Relaxed structures from a DFT study of an ordered alloy with Hf on 1 of 16 W sites in W (Im-3m); neutral W15Hf cell of symmetry Pm-3m, in tension along [100]

They can include metastable forms, forms that only their symmetry keeps from distorting, and reference structures, such as a clean host or a free molecule. Many lattices were held, and may come from another functional.

The crystal with its guest (W15Hf), relaxed in r2SCAN with the lattice free:
{"group": "Pm-3m", "cell": {"a": 6.361}, "sites": [["Hf", "1a", 0, 0, 0], ["W", "1b", 0.5, 0.5, 0.5], ["W", "3c", 0, 0.5, 0.5], ["W", "3d", 0, 0, 0.5], ["W", "8g", 0.2526, 0.2526, 0.2526]]}

The crystal with its guest (W15Hf), relaxed in r2SCAN with its tensile strain held at 1% and its other strains free:
{"group": "P4/mmm", "cell": {"a": 6.345, "c": 6.425}, "sites": [["Hf", "1a", 0, 0, 0], ["W", "1b", 0, 0, 0.5], ["W", "1c", 0.5, 0.5, 0], ["W", "1d", 0.5, 0.5, 0.5], ["W", "2e", 0, 0.5, 0.5], ["W", "2f", 0, 0.5, 0], ["W", "8r", 0.2526, 0.2526, 0.2528]]}

The crystal with its guest (W15Hf), relaxed in r2SCAN with its tensile strain held at 2.5% and its other strains free:
{"group": "P4/mmm", "cell": {"a": 6.32, "c": 6.521}, "sites": [["Hf", "1a", 0, 0, 0], ["W", "1b", 0, 0, 0.5], ["W", "1c", 0.5, 0.5, 0], ["W", "1d", 0.5, 0.5, 0.5], ["W", "2e", 0, 0.5, 0.5], ["W", "2f", 0, 0.5, 0], ["W", "8r", 0.2526, 0.2526, 0.2531]]}

The crystal with its guest (W15Hf), relaxed in r2SCAN with its tensile strain held at 5% and its other strains free:
{"group": "P4/mmm", "cell": {"a": 6.279, "c": 6.68}, "sites": [["Hf", "1a", 0, 0, 0], ["W", "1b", 0, 0, 0.5], ["W", "1c", 0.5, 0.5, 0], ["W", "1d", 0.5, 0.5, 0.5], ["W", "2e", 0, 0.5, 0.5], ["W", "2f", 0, 0.5, 0], ["W", "8r", 0.2526, 0.2526, 0.2536]]}

The crystal with its guest (W15Hf), relaxed in r2SCAN with its tensile strain held at 7.5% and its other strains free:
{"group": "P4/mmm", "cell": {"a": 6.237, "c": 6.839}, "sites": [["Hf", "1a", 0, 0, 0], ["W", "1b", 0, 0, 0.5], ["W", "1c", 0.5, 0.5, 0], ["W", "1d", 0.5, 0.5, 0.5], ["W", "2e", 0, 0.5, 0.5], ["W", "2f", 0, 0.5, 0], ["W", "8r", 0.2525, 0.2525, 0.2542]]}

The crystal with its guest (W15Hf), relaxed in r2SCAN with its tensile strain held at 10% and its other strains free:
{"group": "P4/mmm", "cell": {"a": 6.189, "c": 6.998}, "sites": [["Hf", "1a", 0, 0, 0], ["W", "1b", 0, 0, 0.5], ["W", "1c", 0.5, 0.5, 0], ["W", "1d", 0.5, 0.5, 0.5], ["W", "2e", 0, 0.5, 0.5], ["W", "2f", 0, 0.5, 0], ["W", "8r", 0.2523, 0.2523, 0.255]]}

The crystal with its guest (W15Hf), relaxed in r2SCAN with its tensile strain held at 12.5% and its other strains free:
{"group": "P4/mmm", "cell": {"a": 6.143, "c": 7.157}, "sites": [["Hf", "1a", 0, 0, 0], ["W", "1b", 0, 0, 0.5], ["W", "1c", 0.5, 0.5, 0], ["W", "1d", 0.5, 0.5, 0.5], ["W", "2e", 0, 0.5, 0.5], ["W", "2f", 0, 0.5, 0], ["W", "8r", 0.2522, 0.2522, 0.2563]]}

The crystal with its guest (W15Hf), relaxed in r2SCAN with its tensile strain held at 17.5% and its other strains free:
{"group": "P4/mmm", "cell": {"a": 6.039, "c": 7.475}, "sites": [["Hf", "1a", 0, 0, 0], ["W", "1b", 0, 0, 0.5], ["W", "1c", 0.5, 0.5, 0], ["W", "1d", 0.5, 0.5, 0.5], ["W", "2e", 0, 0.5, 0.5], ["W", "2f", 0, 0.5, 0], ["W", "8r", 0.2522, 0.2522, 0.2608]]}

The crystal with its guest (W15Hf), relaxed in r2SCAN with its tensile strain held at 20% and its other strains free:
{"group": "P4/mmm", "cell": {"a": 5.981, "c": 7.634}, "sites": [["Hf", "1a", 0, 0, 0], ["W", "1b", 0, 0, 0.5], ["W", "1c", 0.5, 0.5, 0], ["W", "1d", 0.5, 0.5, 0.5], ["W", "2e", 0, 0.5, 0.5], ["W", "2f", 0, 0.5, 0], ["W", "8r", 0.2524, 0.2524, 0.264]]}

The crystal with its guest (W15Hf), relaxed in r2SCAN with its tensile strain held at 15% and its other strains free:
{"group": "P4/mmm", "cell": {"a": 6.092, "c": 7.316}, "sites": [["Hf", "1a", 0, 0, 0], ["W", "1b", 0, 0, 0.5], ["W", "1c", 0.5, 0.5, 0], ["W", "1d", 0.5, 0.5, 0.5], ["W", "2e", 0, 0.5, 0.5], ["W", "2f", 0, 0.5, 0], ["W", "8r", 0.2522, 0.2522, 0.2585]]}

The crystal with its guest (W15Hf), relaxed in PBEsol with the lattice free:
{"group": "Pm-3m", "cell": {"a": 6.334}, "sites": [["Hf", "1a", 0, 0, 0], ["W", "1b", 0.5, 0.5, 0.5], ["W", "3c", 0, 0.5, 0.5], ["W", "3d", 0, 0, 0.5], ["W", "8g", 0.2524, 0.2524, 0.2524]]}

The crystal with its guest (W15Hf), relaxed in PBEsol with its tensile strain held at 1% and its other strains free:
{"group": "P4/mmm", "cell": {"a": 6.317, "c": 6.397}, "sites": [["Hf", "1a", 0, 0, 0], ["W", "1b", 0, 0, 0.5], ["W", "1c", 0.5, 0.5, 0], ["W", "1d", 0.5, 0.5, 0.5], ["W", "2e", 0, 0.5, 0.5], ["W", "2f", 0, 0.5, 0], ["W", "8r", 0.2524, 0.2524, 0.2526]]}

The crystal with its guest (W15Hf), relaxed in PBEsol with its tensile strain held at 2.5% and its other strains free:
{"group": "P4/mmm", "cell": {"a": 6.293, "c": 6.492}, "sites": [["Hf", "1a", 0, 0, 0], ["W", "1b", 0, 0, 0.5], ["W", "1c", 0.5, 0.5, 0], ["W", "1d", 0.5, 0.5, 0.5], ["W", "2e", 0, 0.5, 0.5], ["W", "2f", 0, 0.5, 0], ["W", "8r", 0.2523, 0.2523, 0.2528]]}

The crystal with its guest (W15Hf), relaxed in PBEsol with its tensile strain held at 5% and its other strains free:
{"group": "P4/mmm", "cell": {"a": 6.249, "c": 6.65}, "sites": [["Hf", "1a", 0, 0, 0], ["W", "1b", 0, 0, 0.5], ["W", "1c", 0.5, 0.5, 0], ["W", "1d", 0.5, 0.5, 0.5], ["W", "2e", 0, 0.5, 0.5], ["W", "2f", 0, 0.5, 0], ["W", "8r", 0.2524, 0.2524, 0.2534]]}

The crystal with its guest (W15Hf), relaxed in PBEsol with its tensile strain held at 7.5% and its other strains free:
{"group": "P4/mmm", "cell": {"a": 6.204, "c": 6.809}, "sites": [["Hf", "1a", 0, 0, 0], ["W", "1b", 0, 0, 0.5], ["W", "1c", 0.5, 0.5, 0], ["W", "1d", 0.5, 0.5, 0.5], ["W", "2e", 0, 0.5, 0.5], ["W", "2f", 0, 0.5, 0], ["W", "8r", 0.2523, 0.2523, 0.2541]]}

The crystal with its guest (W15Hf), relaxed in PBEsol with its tensile strain held at 10% and its other strains free:
{"group": "P4/mmm", "cell": {"a": 6.158, "c": 6.967}, "sites": [["Hf", "1a", 0, 0, 0], ["W", "1b", 0, 0, 0.5], ["W", "1c", 0.5, 0.5, 0], ["W", "1d", 0.5, 0.5, 0.5], ["W", "2e", 0, 0.5, 0.5], ["W", "2f", 0, 0.5, 0], ["W", "8r", 0.2522, 0.2522, 0.2551]]}

The crystal with its guest (W15Hf), relaxed in PBEsol with its tensile strain held at 12.5% and its other strains free:
{"group": "P4/mmm", "cell": {"a": 6.11, "c": 7.125}, "sites": [["Hf", "1a", 0, 0, 0], ["W", "1b", 0, 0, 0.5], ["W", "1c", 0.5, 0.5, 0], ["W", "1d", 0.5, 0.5, 0.5], ["W", "2e", 0, 0.5, 0.5], ["W", "2f", 0, 0.5, 0], ["W", "8r", 0.252, 0.252, 0.2566]]}

The crystal with its guest (W15Hf), relaxed in PBEsol with its tensile strain held at 17.5% and its other strains free:
{"group": "P4/mmm", "cell": {"a": 6.002, "c": 7.442}, "sites": [["Hf", "1a", 0, 0, 0], ["W", "1b", 0, 0, 0.5], ["W", "1c", 0.5, 0.5, 0], ["W", "1d", 0.5, 0.5, 0.5], ["W", "2e", 0, 0.5, 0.5], ["W", "2f", 0, 0.5, 0], ["W", "8r", 0.2522, 0.2522, 0.2612]]}

The crystal with its guest (W15Hf), relaxed in PBEsol with its tensile strain held at 20% and its other strains free:
{"group": "P4/mmm", "cell": {"a": 5.942, "c": 7.6}, "sites": [["Hf", "1a", 0, 0, 0], ["W", "1b", 0, 0, 0.5], ["W", "1c", 0.5, 0.5, 0], ["W", "1d", 0.5, 0.5, 0.5], ["W", "2e", 0, 0.5, 0.5], ["W", "2f", 0, 0.5, 0], ["W", "8r", 0.2524, 0.2524, 0.2632]]}

The crystal with its guest (W15Hf), relaxed in PBEsol with its tensile strain held at 15% and its other strains free:
{"group": "P4/mmm", "cell": {"a": 6.056, "c": 7.284}, "sites": [["Hf", "1a", 0, 0, 0], ["W", "1b", 0, 0, 0.5], ["W", "1c", 0.5, 0.5, 0], ["W", "1d", 0.5, 0.5, 0.5], ["W", "2e", 0, 0.5, 0.5], ["W", "2f", 0, 0.5, 0], ["W", "8r", 0.2521, 0.2521, 0.2588]]}

The crystal with its guest (W15Hf), relaxed in RPBE with the lattice free:
{"group": "Pm-3m", "cell": {"a": 6.421}, "sites": [["Hf", "1a", 0, 0, 0], ["W", "1b", 0.5, 0.5, 0.5], ["W", "3c", 0, 0.5, 0.5], ["W", "3d", 0, 0, 0.5], ["W", "8g", 0.2527, 0.2527, 0.2527]]}

The crystal with its guest (W15Hf), relaxed in RPBE with its tensile strain held at 1% and its other strains free:
{"group": "P4/mmm", "cell": {"a": 6.404, "c": 6.486}, "sites": [["Hf", "1a", 0, 0, 0], ["W", "1b", 0, 0, 0.5], ["W", "1c", 0.5, 0.5, 0], ["W", "1d", 0.5, 0.5, 0.5], ["W", "2e", 0, 0.5, 0.5], ["W", "2f", 0, 0.5, 0], ["W", "8r", 0.2527, 0.2527, 0.2529]]}

The crystal with its guest (W15Hf), relaxed in RPBE with its tensile strain held at 2.5% and its other strains free:
{"group": "P4/mmm", "cell": {"a": 6.379, "c": 6.582}, "sites": [["Hf", "1a", 0, 0, 0], ["W", "1b", 0, 0, 0.5], ["W", "1c", 0.5, 0.5, 0], ["W", "1d", 0.5, 0.5, 0.5], ["W", "2e", 0, 0.5, 0.5], ["W", "2f", 0, 0.5, 0], ["W", "8r", 0.2526, 0.2526, 0.2532]]}

The crystal with its guest (W15Hf), relaxed in RPBE with its tensile strain held at 5% and its other strains free:
{"group": "P4/mmm", "cell": {"a": 6.337, "c": 6.743}, "sites": [["Hf", "1a", 0, 0, 0], ["W", "1b", 0, 0, 0.5], ["W", "1c", 0.5, 0.5, 0], ["W", "1d", 0.5, 0.5, 0.5], ["W", "2e", 0, 0.5, 0.5], ["W", "2f", 0, 0.5, 0], ["W", "8r", 0.2526, 0.2526, 0.2537]]}

The crystal with its guest (W15Hf), relaxed in RPBE with its tensile strain held at 7.5% and its other strains free:
{"group": "P4/mmm", "cell": {"a": 6.291, "c": 6.903}, "sites": [["Hf", "1a", 0, 0, 0], ["W", "1b", 0, 0, 0.5], ["W", "1c", 0.5, 0.5, 0], ["W", "1d", 0.5, 0.5, 0.5], ["W", "2e", 0, 0.5, 0.5], ["W", "2f", 0, 0.5, 0], ["W", "8r", 0.2525, 0.2525, 0.2544]]}

The crystal with its guest (W15Hf), relaxed in RPBE with its tensile strain held at 10% and its other strains free:
{"group": "P4/mmm", "cell": {"a": 6.243, "c": 7.064}, "sites": [["Hf", "1a", 0, 0, 0], ["W", "1b", 0, 0, 0.5], ["W", "1c", 0.5, 0.5, 0], ["W", "1d", 0.5, 0.5, 0.5], ["W", "2e", 0, 0.5, 0.5], ["W", "2f", 0, 0.5, 0], ["W", "8r", 0.2524, 0.2524, 0.2553]]}

The crystal with its guest (W15Hf), relaxed in RPBE with its tensile strain held at 12.5% and its other strains free:
{"group": "P4/mmm", "cell": {"a": 6.193, "c": 7.224}, "sites": [["Hf", "1a", 0, 0, 0], ["W", "1b", 0, 0, 0.5], ["W", "1c", 0.5, 0.5, 0], ["W", "1d", 0.5, 0.5, 0.5], ["W", "2e", 0, 0.5, 0.5], ["W", "2f", 0, 0.5, 0], ["W", "8r", 0.2522, 0.2522, 0.2567]]}

The crystal with its guest (W15Hf), relaxed in RPBE with its tensile strain held at 17.5% and its other strains free:
{"group": "P4/mmm", "cell": {"a": 6.087, "c": 7.545}, "sites": [["Hf", "1a", 0, 0, 0], ["W", "1b", 0, 0, 0.5], ["W", "1c", 0.5, 0.5, 0], ["W", "1d", 0.5, 0.5, 0.5], ["W", "2e", 0, 0.5, 0.5], ["W", "2f", 0, 0.5, 0], ["W", "8r", 0.2523, 0.2523, 0.2618]]}

The crystal with its guest (W15Hf), relaxed in RPBE with its tensile strain held at 20% and its other strains free:
{"group": "P4/mmm", "cell": {"a": 6.028, "c": 7.706}, "sites": [["Hf", "1a", 0, 0, 0], ["W", "1b", 0, 0, 0.5], ["W", "1c", 0.5, 0.5, 0], ["W", "1d", 0.5, 0.5, 0.5], ["W", "2e", 0, 0.5, 0.5], ["W", "2f", 0, 0.5, 0], ["W", "8r", 0.2524, 0.2524, 0.2641]]}

The crystal with its guest (W15Hf), relaxed in RPBE with its tensile strain held at 15% and its other strains free:
{"group": "P4/mmm", "cell": {"a": 6.141, "c": 7.385}, "sites": [["Hf", "1a", 0, 0, 0], ["W", "1b", 0, 0, 0.5], ["W", "1c", 0.5, 0.5, 0], ["W", "1d", 0.5, 0.5, 0.5], ["W", "2e", 0, 0.5, 0.5], ["W", "2f", 0, 0.5, 0], ["W", "8r", 0.2523, 0.2523, 0.2593]]}
